First-principles data

Crystal	Symmetry	Theory	Remark	Result
tetragonal HfIr4Sc3	#139	DFT-r2SCAN	elastically unstable	elastic constant (C11) 307 GPa; elastic constant (C12) 127 GPa; elastic constant (C13) 132 GPa; elastic constant (C33) 294 GPa; elastic constant (C44) 82.5 GPa; elastic constant (C66) -60.1 GPa
tetragonal CMgMnNi2	#123	DFT-r2SCAN	-	reflectance (450 nm) 49 %; reflectance (550 nm) 51 %; reflectance (633 nm) 57 %; reflectance (650 nm) 57 %
tetragonal CoRu4Sc5	#123	DFT-r2SCAN	-	nearest neighbours (Sc–Co) 2.74 Å; nearest neighbours (Sc–Ru) 2.74 Å
Na5SrBr7	Cmcm	r2SCAN+rVV10	-	calculated least direct gap 4.91 eV
KHgMnCl5	C2/c	r2SCAN+U+rVV10 shifted to the HSE06 gap	-	onset of direct absorption at 1 per μm 3.39 eV; calculated onset above band gap 0.28 eV; onset of direct absorption at 10 per μm 3.90 eV; direct absorption at 589 nm 0.00 per μm; efficiency of an ideal solar cell 0.5 μm thick by direct absorption 1.6 %
tetragonal CuPdV	#129	DFT-r2SCAN	-	mean Bader basin volume (V) 11.3 Å³; mean Bader basin volume (Pd) 17.0 Å³; mean Bader basin volume (Cu) 11.6 Å³
tetragonal Ag2AlSc3	#123	DFT-r2SCAN	-	permittivity at 633 nm (ε1) -4.2; permittivity at 633 nm (ε2) 16
Y5RhZn4	P4/mmm	DFT-r2SCAN	-	shear modulus 35.7 GPa; Young's modulus 92.1 GPa; Poisson ratio 0.29; density 6.09 g/cm³; hydrostatic bulk modulus 72.5 GPa; universal anisotropy index 0.31